Simulation summary

Crystal & Space group & Case & experiment & Functional & Remark & Result \\
\hline
NaGa4 intermetallic & No. 139 & - & - & AM05 & - & D(E) averaged from about 0.2 eV below to about 0.2 eV above E_F 0.203 states/eV per atom \\
VPtS2Se2 & No. 156 & - & - & PBE+D3(BJ) & - & D(E) averaged from about 0.2 eV below to about 0.2 eV above E_F 0.480 states/eV per atom; degree of spin polarisation around E_F 67.87 %; maximum site-projected spin moment 1.314 μB \\
strontium titanium bismuth oxide Sr2TiBiO6 & No. 123 & - & - & PBEsol & doubtful & D(E) averaged from about 0.2 eV below to about 0.2 eV above E_F 0.064 states/eV per atom \\
chromium titanium niobium nitride CrTiNbN3 & No. 156 & - & - & PBEsol & - & D(E) averaged from about 0.2 eV below to about 0.2 eV above E_F 0.404 states/eV per atom; degree of spin polarisation around E_F -6.92 %; maximum site-projected spin moment 2.222 μB \\
L12 Pt3Fe & No. 221 & - & ordered moment = 3.3 μB (Cu3Au type, for Fe, atomically ordered, neutron diffraction) & SCAN & not the ground state & D(E) averaged from about 0.2 eV below to about 0.2 eV above E_F 0.797 states/eV per atom; mean Fermi velocity ⟨v_F⟩ 4.180 10⁵ m/s; degree of spin polarisation around E_F -15.90 %; maximum site-projected spin moment 3.573 μB \\
Sn3Se5Te & - & nanosheet, on the lattice of Mo3Se5Te & - & vdW-DF-cx & - & D(E) averaged from about 0.2 eV below to about 0.2 eV above E_F 0.480 states/eV per atom \\
Fe3CoMnNi intermetallic & No. 99 & - & - & LDA & - & D(E) averaged from about 0.2 eV below to about 0.2 eV above E_F 1.558 states/eV per atom; degree of spin polarisation around E_F 3.23 %; maximum site-projected spin moment 1.529 μB \\
Os2AuZn4Ga & R-3m & - & - & RPBE & - & D(E) averaged from about 0.2 eV below to about 0.2 eV above E_F 0.378 states/eV per atom \\